First-principles data

DFT (r2SCAN) run on tetragonal dimolybdenum boride finished: shear modulus G = 159 GPa, Young's modulus E = 406 GPa
DFT (r2SCAN) run on Hf₂₄CrSi₁₅ (Imm2, no. 44) finished: shear modulus G = 102 GPa, Young's modulus E = 248 GPa
DFT (r2SCAN) run on K₂MnP₂ (Ibam, no. 72) finished: shear modulus G = 10 GPa, Young's modulus E = 26 GPa
DFT (r2SCAN) run on Ti5Co3 (P4/mmm) finished: shear modulus G = 80 GPa, Young's modulus E = 202 GPa
r²SCAN+rVV10 run on Ni₂BiS (Fmm2, no. 42) finished: shear modulus G = 15 GPa, Young's modulus E = 42 GPa
DFT (r2SCAN) run on YMn₁₅Ni₁₆ (Fm-3m, no. 225) finished: shear modulus G = 60 GPa, Young's modulus E = 158 GPa
DFT (r2SCAN) run on InCrO3 (R3c) finished: shear modulus G = 94 GPa, Young's modulus E = 242 GPa
r²SCAN+U+rVV10 run on MnCrO₃(SeO₃) (P2₁, no. 4) finished: shear modulus G = 27 GPa, Young's modulus E = 67 GPa
r²SCAN+rVV10 run on β-hafnium nitride iodide finished: shear modulus G = 28 GPa, Young's modulus E = 72 GPa
r²SCAN+rVV10 run on Y3AlN (Pm-3m) finished: shear modulus G = 73 GPa, Young's modulus E = 175 GPa
DFT (r2SCAN) run on LaIrGeO (P4/nmm) finished: shear modulus G = 49 GPa, Young's modulus E = 127 GPa
DFT (r2SCAN) run on Ca₇Sc₁₆RhSe₃₂ (C2/m, no. 12) finished: shear modulus G = 28 GPa, Young's modulus E = 71 GPa
r²SCAN+rVV10 run on maslovite (BiPtTe) finished: shear modulus G = 39 GPa, Young's modulus E = 104 GPa
DFT (r2SCAN) run on LiTi₂Al₃ (P4/mmm, no. 123) finished: shear modulus G = 57 GPa, Young's modulus E = 137 GPa
DFT (r2SCAN) run on RaNi₂Zn (Pmma, no. 51) finished: shear modulus G = 22 GPa, Young's modulus E = 56 GPa
DFT (r2SCAN) run on LaAlGe2O7 (P21/c) finished: shear modulus G = 63 GPa, Young's modulus E = 164 GPa